DFT results

DFT-HSE06 gives Mg2CdS2Se [R3m] a calculated energy gap of 2.62 eV.

DFT-HSE06 predicts that Pb2HfNbSe6 [P4/mmm] has a calculated energy gap of 0.00 eV.

DFT-HSE06 predicts that Tl2SeCl4Br2 [I4/mmm] has a calculated energy gap of 2.88 eV.

DFT-r2SCAN predicts that InIrSr2O6 [C2/m] has a calculated energy gap of 0.00 eV.

DFT-HSE06 predicts that Pb2Sr3Ba3SbGe3 [C2] (-1% biaxial strain in the (010) plane) has a calculated energy gap of 0.00 eV.

DFT (LDA) predicts that Al7P2Bi3Sb2 [Cm] (remark: doubtful: the gap is so narrow that the bands may be crossed or inverted) has a calculated energy gap of 0.14 eV.

HISS+SOC predicts that ZnCd3S2Te2 [R3m] (-0.5% biaxial strain in the (0001) plane) has a calculated energy gap of 0.94 eV.

GAM predicts that Al2In2P3Sb [Cm] (on the lattice of Ga2Al2P3Sb) has a calculated energy gap of 0.68 eV.